Calculated properties

In2Sn2O5 in P21/c
functional: r2SCAN+rVV10
magnetization M: 0.00 μ_B/atom

VAl2O4 in No. 91
functional: r2SCAN+U
magnetization M: 0.00 μ_B/atom

Fe2Cr2O9 in C2/m
functional: r2SCAN+U+rVV10
magnetization M: 0.00 μ_B/atom

MgYLaO4 in No. 19
functional: r²SCAN
magnetization M: 0.00 μ_B/atom